{"compound": "LaMnSbO", "space_group": "P4/nmm", "method": "r²SCAN+rVV10", "Wulff shape elongation": 1.05, "flatness of the Wulff construction": 1, "weighted surface energy γ̄ (Wulff shape) [J m⁻²]": 0.95, "formation energy of a 5 nm nanoparticle [eV atom⁻¹]": -1.867, "sphericity of the Wulff shape": 0.86, "relative area of the {001} form in the equilibrium morphology [%]": 0.0}
{"compound": "chalcopyrite MgSnAs2", "space_group": "I-42d", "method": "r²SCAN+rVV10", "Wulff shape elongation": 1.015, "flatness of the Wulff construction": 1, "dominant facet family's share of the equilibrium crystal shape (ECS) area [%]": 41, "weighted surface energy γ̄ (Wulff shape) [J m⁻²]": 0.81, "formation energy of a 5 nm nanoparticle [eV atom⁻¹]": -0.229, "sphericity of the Wulff shape": 0.95}
{"compound": "ScTe4", "space_group": "P4/mcc", "method": "r²SCAN+rVV10", "remark": "with most of the surface rearranged", "Wulff shape elongation": 1.36, "flatness of the Wulff construction": 1, "weighted surface energy γ̄ (Wulff shape) [J m⁻²]": 0.34, "formation energy of a 5 nm nanoparticle [eV atom⁻¹]": -0.568, "sphericity of the Wulff shape": 0.93, "relative area of the {001} form in the equilibrium morphology [%]": 0.0}
{"compound": "Sc6RhTe2", "space_group": "P-62m", "method": "DFT-r2SCAN", "Wulff shape elongation": 1.51, "flatness of the Wulff construction": 1, "dominant facet family's share of the equilibrium crystal shape (ECS) area [%]": 62, "weighted surface energy γ̄ (Wulff shape) [J m⁻²]": 0.91, "formation energy of a 5 nm nanoparticle [eV atom⁻¹]": -0.704, "sphericity of the Wulff shape": 0.91}
{"compound": "Zr2PSe2", "space_group": "R-3m", "method": "r²SCAN+rVV10", "Wulff shape elongation": 1, "flatness of the Wulff construction": 4.48, "dominant facet family's share of the equilibrium crystal shape (ECS) area [%]": 66, "weighted surface energy γ̄ (Wulff shape) [J m⁻²]": 0.41, "formation energy of a 5 nm nanoparticle [eV atom⁻¹]": -1.461, "sphericity of the Wulff shape": 0.65}
{"compound": "ZrMoGe", "space_group": "Pnma", "method": "DFT-r2SCAN", "Wulff shape elongation": 1.06, "flatness of the Wulff construction": 1, "dominant facet family's share of the equilibrium crystal shape (ECS) area [%]": 27.6, "weighted surface energy γ̄ (Wulff shape) [J m⁻²]": 2.11, "formation energy of a 5 nm nanoparticle [eV atom⁻¹]": -0.358, "sphericity of the Wulff shape": 0.95}
{"compound": "Ho3Pt4Al4", "space_group": "Immm", "method": "r²SCAN+rVV10", "Wulff shape elongation": 1, "flatness of the Wulff construction": 1.123, "dominant facet family's share of the equilibrium crystal shape (ECS) area [%]": 28, "weighted surface energy γ̄ (Wulff shape) [J m⁻²]": 1.66, "formation energy of a 5 nm nanoparticle [eV atom⁻¹]": -0.980, "sphericity of the Wulff shape": 0.96}
{"compound": "K2NiF4-type Sr2RuO4", "method": "DFT-r2SCAN", "Wulff shape elongation": 1, "flatness of the Wulff construction": 1.17, "dominant facet family's share of the equilibrium crystal shape (ECS) area [%]": 40, "weighted surface energy γ̄ (Wulff shape) [J m⁻²]": 0.93, "formation energy of a 5 nm nanoparticle [eV atom⁻¹]": -2.241, "relative area of the {001} form in the equilibrium morphology [%]": 39.5}